crystal; symmetry; case; functional; remark; result
reaction Ru(hfac)2(CO)2* → Ru(hfac)(CO)2* + hfac* on Ru(0001) precovered with 0.6 hfac per nm²; -; 1.59 nm² cell, hfac: hexafluoroacetylacetonate; harmonic transition-state theory on RPBE//rev-vdW-DF2; "any barrier to entering the layer is left out; DFT didn't follow the whole path; may be too fast, as any rise to the separated fragments isn't counted"; log10(sr) at 300 °C, with sr the reactive sticking coefficient without blocking by the layer -22.5
SiH3Cl* → SiH2Cl* + H* on the Si-terminated NbSi2(10-12) surface with 7.8 CH3/nm² preadsorbed; -; 1.53 nm² cell; r2SCAN+rVV10//rev-vdW-DF2; "not checked against measurements; the surface itself rearranges; the layer rearranges into a higher form than its reference, and a lower one may exist; may include a further rebuilding of the surface"; ΔrE for separately adsorbed species -0.45 eV
interstitial O near the interfaces of ZrO2 on an interfacial SiO2 layer on Si(001); -; 2.4 Å into the amorphous SiO2 from interface 3, the second interface of SiO2 with ZrO2, bonded to 2 Si at charge 0, bonded to 2 Si at charge -2; HISS; "one site in one model; the defect moves or rebonds away from this site; not converged with the cell's size; the same calculation in HSE06 missed its lab check"; defect effective U parameter centered on charge state -1 -1.29 eV
amorphous Ga-Zn oxide (Ga:Zn = 2:1); -; "O atom (bonded to 3 Ga and 1 Zn; 3.36 Å from the defect) at interstitial H (charge -1; as H on metal; nearest metals Ga at 1.6 Å, Zn at 1.8 Å, Ga at 3.0 Å, Ga at 3.1 Å and Ga at 3.2 Å)"; r2SCAN meta-GGA; "such values missed their lab check; a learned potential made the glass; usually not the lowest form at this charge; includes a lasting rearrangement of the glass"; "¹⁷O QCC (C_Q) -3.21 MHz; asymmetry parameter of the nuclear quadrupole interaction 0.77"
a-In-Zn-O (cation ratio In:Zn = 1:1); -; "O atom (bonded to 3 In and 1 Zn; 3.44 Å from the defect) at an O vacancy (charge +2; the missing O was bonded to 4 In; nearest metals In at 2.2 Å, In at 2.3 Å, In at 2.4 Å, In at 2.8 Å and Zn at 3.2 Å)"; HSE06 on r2SCAN geometries; "such values missed their lab check; a learned potential made the glass; the sign means little, as η is near 1"; ¹⁷O QCC (C_Q) 2.26 MHz
amorphous Al2O3 on β-Ga2O3(-201); -; "O atom (bonded to 3 Ga at 1.86 to 2.05 Å; 2.1 Å from the defect's centre; 1.6 Å into the β-Ga2O3 from the interface) at an O vacancy (charge +2; 3.1 Å into the β-Ga2O3 from the interface) in a stack"; HSE06 hybrid DFT; "one small model of the interface; the glass has partly ordered"; IAO-derived net atomic charge q(O) in the ground state -0.75 e
one Mn adatom at the triangular-microfaceted B step of the Hf(0001) surface; -; -; transition-state theory on RPBE with PBEsol's prefactor; "the same calculation in r2SCAN+rVV10 missed its lab check on barriers; functionals disagree on its spin; only a scale, as the barrier is under 3 kT"; rate constant k(400 °C) per path for hops along the step's lower edge 2.8e+11 s⁻¹
cubic ZrN; #225; under a constant hydrostatic pressure of 8 GPa, in shear on (110) along [1-10], other stresses relaxed, stress and strain counted from the hydrostatic state; r2SCAN meta-GGA; past the first instability in r2SCAN; "separation of the zirconium–nitrogen neighbours most extended by the load when sheared to 14% strain 2.470 Å; separation of the zirconium–nitrogen neighbours most extended by the load when sheared to 17.5% strain 2.532 Å; separation of the zirconium–nitrogen neighbours most extended by the load when sheared to 21% strain 2.596 Å; separation of the zirconium–nitrogen neighbours most extended by the load when sheared to 24.5% strain 2.661 Å"
CH3NH on Pt(111); -; -; rev-vdW-DF2; -; "shortest N–Pt bond length between adsorbate and surface 2.08 Å; C-H bond length of the adsorbed species 1.10 Å; C-N bond length of the adsorbed species 1.47 Å; N-H bond length of the adsorbed species 1.03 Å"
the reaction ScCp3* → Sc(cyclo[CCHCHCHCH])Cp2* + H* on Al/Sc-terminated Al3Sc(111) precovered with 6.9 CH3 per nm²; -; 2.03 nm² cell; RPBE//rev-vdW-DF2; "the surface itself rearranges; the layer rearranges into a higher form than its reference, and a lower one may exist; it binds differently on the clean surface"; ΔΔE_TS (covered − clean, each vs. gas phase) 1.77 eV
hexagonal MoP; #187; vanadium diffusing by the vacancy mechanism, on Mo's site, paired with a vacancy of Mo; PBEsol on r2SCAN geometries; not checked against measurements; vacancy–solute binding energy, positive for attraction 0.00 eV
F⁻-induced Si–C bond rupture in SiF3-CH2Si(OH)3 (a molecular model of SiC or SiCO) in aqueous media; -; 3 further explicit waters, etchant at 1 mol/L, associative path; ωB97M-V/SMD//B3LYP-D4; this method missed its lab check; relative free energy of the product complex (PC) at 25 °C, with the sum of the isolated reactants set to zero -110.1 kJ/mol
a-InGaZnO (In:Ga:Zn = 1:1:4); -; O atom (bonded to 4 Zn at 1.91 to 1.98 Å), defect-free, quenched sample 6; LAK on r2SCAN geometries; "such values missed their lab check; a learned potential made the glass"; ¹⁷O QCC (C_Q) -2.92 MHz
aqueous ligand substitution [CrO2(OH)2] + C6H8O7 → [CrO2(C6H7O7)(OH)] + H2O; -; ligand, in any protonation state: citrate; ωB97M-V/SMD//B3LYP-D4 with no outer waters; not checked against measurements, and ωB97M-V/SMD's mean absolute error on binding constants is 9.3 log units; "logarithm of the equilibrium constant (log_10 K) at 25 °C -3.5; ΔrG° at 25 °C 20.1 kJ/mol"
reaction of [Ge(OH)6]²⁻ with C6H5NO2 in water to give [Ge(C6H4NO2)(OH)5]²⁻ and H2O; -; ligand, in any protonation state: picolinate; ωB97M-V/C-PCM//B3LYP-D4 with no outer waters; not checked against measurements, and ωB97M-V/SMD's mean absolute error on binding constants is 9.3 log units; logarithm of the equilibrium constant (log_10 K) at 25 °C 9.7
a-Ga-Zn-O (cation ratio Ga:Zn = 1:1); -; Ga atom (bonded to 4 O at 1.80 to 1.94 Å), defect-free, quenched sample 6; r2SCAN with semicore states; "such values missed their lab check; a learned potential made the glass"; ⁷¹Ga quadrupole coupling C_Q (eQV_zz/h) 29.3 MHz